HSE06 + transition-state theory with r2SCAN prefactors run on an O vacancy in amorphous InGaZnO4 of low density (4.75 g/cm³), 168-atom sample no. 3 (remark: a learned potential made the glass; not checked against measurements) finished: log10 of the defect's diffusivity in cm²/s (at 100 °C, Fermi level at the conduction band minimum, with trapping at charge 0) = -26.2, log10 of the defect's diffusivity in cm²/s (at 200 °C, Fermi level at the conduction band minimum, with trapping at charge 0) = -20.6, log10 of the defect's diffusivity in cm²/s (at 300 °C, Fermi level at the conduction band minimum, with trapping at charge 0) = -17.0, log10 of the defect's diffusivity in cm²/s (at 400 °C, Fermi level at the conduction band minimum, with trapping at charge 0) = -14.4